Within PBEsol+D3(BJ), the (010) surface of silver selenide [Pnma] (slab thickness = 4.8 Å) is found to have a CBM depth below vacuum of 3.49 eV. The (100) surface of Cu₂SrAs₂ [P4/nmm] (slab thickness = 10.6 Å) was studied in r²SCAN+SOC (remark: doubtful: it includes the strain energy of another functional's geometry), where its surface energy γ equals 0.77 J/m^2. Within r²SCAN+rVV10, a neutral Ag-on-Hf antisite in AgInHfS4 [Imma] (56-atom cell) is found to have a total spin magnetic moment of the cell of 1 Bohr magnetons and a maximum site-projected spin moment of 0.184 Bohr magnetons. Within MACE-MPA-0+D3(BJ) (machine-learned potential), Ta₄ZnCa₃N₄O₈ [P4̄2m] is found to have a heat of formation of -2.29 eV per atom. Within HISS, the (110) surface of MnWTa₂ [Fm3̄m] (slab thickness = 11.1 Å) (remark: doubtful) is found to have a work function φ of 4.84 eV. Within HSE12s, the (100) surface of CrLiKO₄ [I4̄] (slab thickness = 13.8 Å) is found to have an E_vac − E_VBM of 8.00 eV. Within rVV10, a Cd substitutional on In (next to 2 As and 2 Sb) in Al₃In₃As₄Sb₂ [P2] (1 out of 6) (remark: doubtful: it includes the strain energy of another functional's geometry) is found to have a substitution energy E_sub of 0.46 eV. A Sn substitutional on Ga (site 2 of 8) in Ga₈Se₅S₃ [P3m1] (1 out of 24) was studied in r²SCAN+rVV10 (remark: doubtful: it includes the strain energy of another functional's geometry), where its substitution energy E_sub equals 1.82 eV. A Si substitutional on Ni in trirutile-type nickel tantalate (1 out of 4) was studied in DSH, where its calculated largest energy gap near the Fermi level equals 3.465 eV, its calculated highest occupied to lowest unoccupied eigenvalue gap equals 0.865 eV, its total spin magnetic moment of the cell equals 4 Bohr magnetons and its maximum site-projected spin moment equals 1.833 Bohr magnetons. Measurements on WO3 (P21/c) find a band gap of 2.7 eV (n-type). Within HSE, a Cu substitutional on W in cubic tungsten trioxide (6.25% Cu doping) is found to have a calculated largest energy gap near the Fermi level of 1.104 eV, a calculated highest occupied to lowest unoccupied eigenvalue gap of 0.319 eV and a maximum site-projected spin moment of 1.182 Bohr magnetons. Within HSE, a neutral Pt vacancy in Mg3Y3IrPt2 [P31m] (27-atom cell, from the pure elements) (remark: doubtful: it includes the strain energy of another functional's geometry) is found to have a formation energy E_f of 3.09 eV. Within HSE, Cd₃Mg₂Se₃Te₂ [R3m] is found to have an a of 4.423 Å, a c-axis length of 54.01 Å, a theoretical density of 4.779 g/cm3, an average nearest-neighbour interatomic distance of 2.662 Å and a min. internuclear distance of 2.574 Å. The (100) surface of MoVN [P4/nmm] (slab thickness = 5.8 Å) was studied in GGA-PBEsol, where its work function φ equals 3.99 eV. Within PET-OMat-S (machine-learned potential), a Ca substitutional on Lu in LuO₂ [C2/m] (1 out of 8) is found to have a substitution energy E_sub of 3.50 eV. IrBa₈O₂ [P1̄] was studied in optB88-vdW, where its DOS within ~0.4 eV of EF equals 0.779 states/eV per atom. A Sb substitutional on B in magnesium boron nitride [P4/mmm] (1 out of 8) was studied in GGA-PBEsol, where its total spin magnetic moment of the cell equals 2 Bohr magnetons and its maximum site-projected spin moment equals 0.138 Bohr magnetons.